Computed values

Calculations on an O atom (neighbours Ga at 1.86 Å (which has 4 O), Zn at 1.95 Å (4 O), In at 2.11 Å (5 O)) in a-InGaZnO4 at a low density of 5.24 g/cm³ (defect-free, melt-quenched sample 1) with LAK ΔSCF on r2SCAN geometries (remark: not checked against measurements; a learned potential made the glass) yield a ΔBE(O 1s) relative to the O mean in the defect-free film of -0.13 eV.